First-principles data

PBEsol run on monoclinic HZO [C2/m, #12], neutral V_Zr, 36-atom host supercell finished: mean outward shift of the defect site's first shell of neighbours = 0.149 Å, largest shift of a host atom = 0.403 Å
PBEsol run on orthorhombic HfTiNbN3 (hafnium titanium niobium nitride) [Imm2, #44], neutral V_N (site 2 of 3), 30-atom host supercell finished: mean outward shift of the defect site's first shell of neighbours = 0.050 Å, largest shift of a host atom = 0.117 Å
PBEsol run on alpha-Ga4GeO8 [C2/m], neutral O vacancy (next to 1 Ga and 2 Ge), 26-atom cell finished: mean outward shift of the defect site's first shell of neighbours = -0.106 Å, largest shift of a host atom = 0.323 Å
r²SCAN run on monoclinic CdBe4S3Se2 [Cm, #8], neutral V_Be (site 2 of 4), 30-atom host supercell finished: mean outward shift of the defect site's first shell of neighbours = 0.069 Å, largest shift of a host atom = 0.083 Å
PBEsol run on FeB-type hafnium monosilicide, neutral V_Hf, 32-atom host supercell finished: mean outward shift of the defect site's first shell of neighbours = -0.083 Å, largest shift of a host atom = 0.118 Å
r²SCAN run on rhombohedral Y2GaInN4 (yttrium gallium indium nitride) [R-3m, #166], neutral In_Ga, 32-atom host supercell finished: mean outward shift of the defect site's first shell of neighbours = 0.064 Å, largest shift of a host atom = 0.064 Å
PBEsol run on In2AlSb3 [I-4m2], neutral In vacancy, 30-atom cell finished: mean outward shift of the defect site's first shell of neighbours = -0.499 Å, largest shift of a host atom = 0.565 Å
PBE run on infinite-layer CaCuO2, neutral V_Ca, 32-atom host supercell finished: mean outward shift of the defect site's first shell of neighbours = 0.149 Å, largest shift of a host atom = 0.153 Å
r²SCAN run on orthorhombic InGa3Sb4 (indium gallium antimonide) [Amm2, #38], neutral V_Sb (next to 4 Ga), 32-atom host supercell finished: mean outward shift of the defect site's first shell of neighbours = -0.040 Å, largest shift of a host atom = 0.559 Å
PBEsol run on NbTi3O8 [P2/m], neutral O vacancy (site 2 of 4), 24-atom cell finished: mean outward shift of the defect site's first shell of neighbours = 0.257 Å, largest shift of a host atom = 0.349 Å
PBE run on orthorhombic MgZnGe2O6 [Pmc21, #26], neutral V_Mg, 40-atom host supercell finished: mean outward shift of the defect site's first shell of neighbours = 0.115 Å, largest shift of a host atom = 0.189 Å
r²SCAN+D3(BJ) run on Mo2Se3Te [P3m1], neutral Te vacancy, 24-atom cell finished: mean outward shift of the defect site's first shell of neighbours = -0.077 Å, largest shift of a host atom = 0.097 Å
PBEsol run on L12 TaCo3 [Pm-3m, #221], neutral V_Ta, 32-atom host supercell finished: mean outward shift of the defect site's first shell of neighbours = -0.100 Å, largest shift of a host atom = 0.100 Å
PBE run on CdZnGe2O6 [R3], neutral Cd-on-Zn antisite, 40-atom cell finished: mean outward shift of the defect site's first shell of neighbours = 0.113 Å, largest shift of a host atom = 0.117 Å
PBE run on trigonal InGaAs2 (indium gallium arsenide) [P3m1, #156], neutral V_As (next to 4 In), 32-atom host supercell finished: mean outward shift of the defect site's first shell of neighbours = -0.060 Å, largest shift of a host atom = 0.623 Å
r²SCAN run on tetragonal Ba2YCu3O8 (barium yttrium copper oxide) [P4/mmm, #123], neutral V_O (site 3 of 3), 28-atom host supercell finished: mean outward shift of the defect site's first shell of neighbours = 0.059 Å, largest shift of a host atom = 0.157 Å
PBE run on TiWN [P3m1], neutral Ti vacancy, 27-atom cell finished: mean outward shift of the defect site's first shell of neighbours = 0.015 Å, largest shift of a host atom = 0.053 Å
PBEsol run on monoclinic SnGe5N8 [Pm, #6], neutral V_N (site 7 of 8), 28-atom host supercell finished: mean outward shift of the defect site's first shell of neighbours = -0.127 Å, largest shift of a host atom = 0.235 Å
PBE run on orthorhombic In3AlP4 (indium aluminum phosphide) [Pmm2, #25], neutral Al_In (site 1 of 2), 32-atom host supercell finished: mean outward shift of the defect site's first shell of neighbours = -0.152 Å, largest shift of a host atom = 0.154 Å
PBE run on CdZn5O6 [P3m1], neutral Zn vacancy (site 2 of 5), 36-atom cell finished: mean outward shift of the defect site's first shell of neighbours = 0.289 Å, largest shift of a host atom = 0.297 Å
PBEsol run on tetragonal Cd2SSe [P4/mmm, #123], neutral V_Se, 32-atom host supercell finished: mean outward shift of the defect site's first shell of neighbours = 0.032 Å, largest shift of a host atom = 0.083 Å
PBEsol run on tetragonal intermetallic WMo5 [P4/mmm, #123], neutral V_Mo (site 2 of 3), 24-atom host supercell finished: mean outward shift of the defect site's first shell of neighbours = -0.022 Å, largest shift of a host atom = 0.036 Å
r²SCAN run on cubic intermetallic Ir3Al [Pm-3m, #221], neutral Ir_Al, 32-atom host supercell finished: mean outward shift of the defect site's first shell of neighbours = -0.011 Å, largest shift of a host atom = 0.011 Å
PBE run on Si5GeN8 [Pm], neutral Si vacancy (site 5 of 5), 28-atom cell finished: mean outward shift of the defect site's first shell of neighbours = 0.174 Å, largest shift of a host atom = 0.236 Å